Computed values

Q: What does rev-vdW-DF2 on r2SCAN+rVV10 geometries give for single He atom on free-standing 1H-MoSe₂ (monolayer), O_Se substitutional defect on the upper face (remark: r2SCAN+rVV10 missed its lab check on the few such cases measured; partly strain, at r2SCAN+rVV10's lattice constant)?
A: The permeation transition-state energy relative to the gas phase is 4.75 eV and the ΔE‡ for permeation from the upper-side physisorbed minimum is 4.79 eV.

Task: estimate the RPBE-D3(0) on r2SCAN+rVV10 geometries result for single Ne atom on free-standing 1H-MoS₂ (monolayer), two S vacancies, one per face, at the shortest possible distance (remark: r2SCAN+rVV10 missed its lab check on the few such cases measured; bonds of the sheet break open; partly strain, at r2SCAN+rVV10's lattice constant).
Answer: permeation transition-state energy relative to the gas phase 6.87 eV

Q: What does r2SCAN+rVV10 give for one N2 molecule on free-standing pristine graphene (remark: r2SCAN+rVV10 missed its lab check on the few such cases measured; bonds of the sheet break open; the gas bonds to the opening on its way, and may stay there)?
A: The permeation transition-state energy relative to the gas phase is 7.74 eV and the energy difference between the permeation transition state and the physisorbed state is 7.87 eV.

Task: estimate the rev-vdW-DF2 on r2SCAN+rVV10 geometries result for an isolated HF molecule on free-standing 1L h-BN with a 4-atom pore formed by removing one N and its three nearest neighbours, whose 6 rim atoms are each bonded to one H (remark: r2SCAN+rVV10 missed its lab check on the few such cases measured; partly strain, at r2SCAN+rVV10's lattice constant).
Answer: permeation transition-state energy relative to the gas phase 0.127 eV and energy difference between the permeation transition state and the physisorbed state 0.48 eV